{"formula": "β-Si3N4(0001) surface terminated with 6.0 NH2 and 6.0 NH per nm²", "case": "band of the Si-N stretch of NH2 bonded to Si (mixed with the motion of the slab's own bonds; 3 modes per cell) at the reacting site before the step N-H* + Hf(NEtMe)4 → N-Hf(NEtMe)3* + HNEtMe, computational cell 1.5 nm² in area", "xc": "r²SCAN+rVV10", "remark": "such values missed their lab check in r2SCAN+rVV10", "harmonic wavenumber (intensity-weighted mean) [cm-1]": 832, "harmonic wavenumber with D in place of H [cm-1]": 789}
{"formula": "H-passivated Si(100)-2×1 surface made up of H–Si–Si–H dimers", "case": "gain peak (mostly the Si-H stretch of SiH bonded to Ru and three Si) in the infrared difference spectrum (after less before, reacting groups only, field normal to the surface, 20 cm-1 line width) of the step Si-H* + RuCp2 → Si-Ru(C5H5)* + CpH, computational cell 1.2 nm² in area", "xc": "r²SCAN+rVV10", "remark": "the product may have lower forms", "harmonic wavenumber [cm-1]": 2022}
{"formula": "zinc-blende gallium monophosphide", "sg": "F-43m, No. 216", "case": "P(i), charge +1, Cs symmetry, local vibrational mode: the 3rd highest of 6 found about its light atoms", "xc": "HSE06 at r²SCAN's lattice", "remark": "further local modes may be missing", "harmonic wavenumber (64-site cell, one k-point) [cm-1]": 438}
{"formula": "alpha-aluminum(III) oxide", "case": "H(i)-Ga(Al) pair, charge +1, C1 symmetry, local vibrational mode: the 2nd highest of 3, a bend or wag of H across its bond to O", "xc": "r2SCAN", "harmonic wavenumber [cm-1]": 1271, "harmonic wavenumber (D in place of the defect's H) [cm-1]": 935}
{"formula": "(101) surface of α-cristobalite SiO2 with 4.9 Q³ silanols/nm²", "case": "band of the symmetric C-H stretch of CH3 bonded to N (2 modes per cell) at the reacting site after the step O-H* + Mo(NtBu)2(NMe2)2 → O-Mo(NtBu)2(NMe2)* + HNMe2, computational cell 1.6 nm² in area", "xc": "r²SCAN+rVV10", "remark": "such values missed their lab check in r2SCAN+rVV10; the product may have lower forms", "harmonic wavenumber (intensity-weighted mean) [cm-1]": 2962, "anharmonic wavenumber (Morse estimate) [cm-1]": 2826, "harmonic wavenumber with D in place of H [cm-1]": 2128}
{"formula": "monoclinic HfO2", "sg": "P21/c", "case": "interstitial C, charge +1, C1 symmetry, local vibrational mode: the 2nd highest of 2, an asymmetric O-C-O stretch", "xc": "PBEsol at r²SCAN's lattice", "remark": "its lab check passed, but had no case like this", "harmonic wavenumber [cm-1]": 898}
{"formula": "4H-carborundum", "case": "O(i)-Al(Si) pair, 4H polytype, charge -1, Cs symmetry, local vibrational mode: the only one, an asymmetric C-O-Si stretch", "xc": "RPBE at r²SCAN's lattice", "harmonic wavenumber [cm-1]": 1217}
{"formula": "diamond-cubic Ge", "sg": "Fd-3m", "case": "interstitial O next to interstitial O, at the measured lattice, charge 0, Cs symmetry, local vibrational mode: the highest of 4, shared by the defect's O and O", "xc": "RPBE", "harmonic wavenumber (64-site cell, one k-point) [cm-1]": 726}